compound; symmetry; case; method; remark; result
rhombohedral Ir4Bi4Se3S; R3; -; HSE06 hybrid DFT; -; "ω_max(Γ) of the simulation cell 317.5 cm⁻¹; E_mix (ref. IrBiSe and IrBiS, both P213) 7.691 meV atom⁻¹"
cubic BaSrLuBiO6; F-43m; -; r2SCAN+D3(BJ); -; ω_max(Γ) of the simulation cell 744.1 cm⁻¹
tetragonal Ba5In; P4/mmm; -; MACE-MPA-0 (machine-learned potential); -; ω_max(Γ) of the simulation cell 87.58 cm⁻¹
cubic CdO2; Pa-3; -; r2SCAN meta-GGA; -; ω_max(Γ) of the simulation cell 873.0 cm⁻¹
rhombohedral OsAlCl6; R-3m; on the lattice of OsTlCl6; DFT (PBEsol); -; "ω_max(Γ) of the simulation cell 401.8 cm⁻¹; largest on-site spin moment 1.567 Bohr magnetons"
La2YC3O9F3; Amm2; -; r2SCAN+D3(BJ)-ATM; -; ω_max(Γ) of the simulation cell 1480 cm⁻¹
tetragonal MoRh2Si; P4/mmm; -; PET-OMat-S (machine-learned potential); -; ω_max(Γ) of the simulation cell 365.6 cm⁻¹
Fe4CoNi; P2/m; -; MEAM (force field); -; ω_max(Γ) of the simulation cell 295.0 cm⁻¹
SnGeSSe; Cm; -; DFT (PBEsol); doubtful: it relaxed to a cell whose proportions differ from the given one's by over 8%; ω_max(Γ) of the simulation cell 204.8 cm⁻¹
Cd3Zn2S4Te; Imm2; -; HSE06 hybrid DFT; -; ω_max(Γ) of the simulation cell 313.9 cm⁻¹
monoclinic Cu2ZrSeS2; Cm; -; r2SCAN meta-GGA; -; "ω_max(Γ) of the simulation cell 354.4 cm⁻¹; E_mix (ref. Cu2ZrS3 and Cu2ZrSe3, both C2/m) 1.638 meV atom⁻¹"
orthorhombic PbHg2ZnTe2S2; Pmm2; -; optB88-vdW; -; ω_max(Γ) of the simulation cell 234.3 cm⁻¹
monoclinic BeZn3At8; C2; -; HSE06+D3; -; "ω_max(Γ) of the simulation cell 407.0 cm⁻¹; E_mix (ref. BeAt2 and ZnAt2, both Ibam) 3.872 meV atom⁻¹"
monoclinic CaFeOS; P2_1; +2.4% biaxial strain in the (100) plane; HSE06 hybrid DFT; -; "ω_max(Γ) of the simulation cell 566.4 cm⁻¹; largest on-site spin moment 3.352 Bohr magnetons; E(ε) − E(0) 8.631 meV atom⁻¹; average in-plane stress (σ_xx + σ_yy)/2 (tensile > 0) 3.194 GPa"
orthorhombic CsRbLi2I4; Imm2; -; DFT (PBEsol); -; "ω_max(Γ) of the simulation cell 327.7 cm⁻¹; E_mix (ref. CsLiI2 and RbLiI2, both Immm) 1.912 meV atom⁻¹"
orthorhombic PdPtSn2; Pmn2_1; -; MACE-MPA-0 (machine-learned potential); -; "ω_max(Γ) of the simulation cell 170.4 cm⁻¹; E_mix (ref. PdSn and PtSn, both Pnma) -7.853 meV atom⁻¹"
monoclinic SnGe3S3Te; Pm; -; rVV10; -; ω_max(Γ) of the simulation cell 293.4 cm⁻¹
tetragonal PbCl2F; I4/mmm; -; vdW-DF; -; ω_max(Γ) of the simulation cell 373.5 cm⁻¹
cubic Al3InN4; P-43m; -; DFT (PBEsol); -; "ω_max(Γ) of the simulation cell 675.2 cm⁻¹; E_mix (ref. AlN and InN, both F-43m) 48.44 meV atom⁻¹"
monoclinic Sc6IrRuPt4; C2/m; -; r2SCAN meta-GGA; -; ω_max(Γ) of the simulation cell 298.9 cm⁻¹
zinc-blende HgTe; -; -; DFT (PBEsol); -; ω_max(Γ) of the simulation cell 108.8 cm⁻¹
SbScO3; R3m; -; HSE06 hybrid DFT; -; ω_max(Γ) of the simulation cell 741.2 cm⁻¹
tetragonal Hf4Ge4SeS3; I4mm; -; r2SCAN meta-GGA; -; "ω_max(Γ) of the simulation cell 297.7 cm⁻¹; E_mix (ref. HfGeSe and HfGeS, both P4/nmm) 9.943 meV atom⁻¹"
monoclinic KAuICl; Cm; -; DFT (PBEsol); -; "ω_max(Γ) of the simulation cell 321.1 cm⁻¹; E_mix (ref. KAuCl2 and KAuI2, both R-3m) 6.173 meV atom⁻¹"